Formula & Symmetry & Case & Theory & Remark & Result \\
\hline
Sc$_2$VAsO$_8$ & I-4m2, tetragonal & - & hybrid DFT (HSE06) & - & Debye temperature from elastic constants 579.3 K \\
Heusler MnCu$_2$In (110) & - & 8.6-Å-thick slab & DFT (LDA) & doubtful: it includes the strain energy of another functional's geometry & specific surface energy 1.54 J/m2 \\
CrNi$_4$ (110) & I4/m, tetragonal & 7.8-Å-thick slab & DFT-PBEsol & - & work function 4.62 eV \\
HfCo$_2$Ga & P6$_3$/mmc, hexagonal & - & r2SCAN+rVV10 & - & density of electronic states g(E) within roughly 0.4 eV on either side of the Fermi level 1.105 states/eV per atom \\
MgYCu & C2/m & - & AM05 & - & density of electronic states g(E) within roughly 0.4 eV on either side of the Fermi level 0.755 states/eV per atom \\
CeFe2P2 & I4/mmm & - & DFT (r2SCAN) & - & ΔE$_f$ -0.87 eV/atom \\
Sr$_2$CuFeO$_3$S (100) & P4/nmm, tetragonal & 9.6-Å-thick slab & DFT-PBEsol & - & density of electronic states g(E) within roughly 0.2 eV on either side of the Fermi level 0.281 states/eV per atom; spin polarization near E$_F$ -59.86 %; max. atomic spin moment m$_s$ 3.488 μB \\
Co$_4$Pt$_3$ (101) & I4/mmm, tetragonal & 7.9-Å-thick slab & DFT (r2SCAN) & - & density of electronic states g(E) within roughly 0.2 eV on either side of the Fermi level 0.937 states/eV per atom; spin polarization near E$_F$ -55.13 %; max. atomic spin moment m$_s$ 2.183 μB \\
CuZnF$_5$ & C2/c, monoclinic & $\mathrm{Va_{Zn}}^{×}$, periodic cell with 28 atoms & WC & not the ground state; doubtful: the moment doesn't fit the electron count, so bands are partly filled on this k-mesh & total magnetic moment per cell 0.566 μB; max. atomic spin moment m$_s$ 0.156 μB \\
Mg2B & P-3m1 & - & DFT-PBEsol & - & density of electronic states g(E) within roughly 0.2 eV on either side of the Fermi level 0.296 states/eV per atom; Hill-averaged shear modulus G$_H$ 42.78 GPa; Young's modulus (Voigt–Reuss–Hill average) 105.4 GPa; C$_{11}$ 181.2 GPa; C$_{12}$ 31.61 GPa; C$_{13}$ 21.98 GPa \\
ZrNi$_4$Cu & F-43m, cubic & $\mathrm{Zr_{Cu}}^{×}$, periodic cell with 24 atoms & DFT (r2SCAN) & - & density of electronic states g(E) within roughly 0.4 eV on either side of the Fermi level 0.642 states/eV per atom \\
Heusler NbCo2Al & Fm-3m & (110) surface, 8.3 Å film & hybrid DFT (HSE06) & - & density of electronic states g(E) within roughly 0.2 eV on either side of the Fermi level 0.267 states/eV per atom; spin polarization near E$_F$ 52.16 %; max. atomic spin moment m$_s$ 1.538 μB \\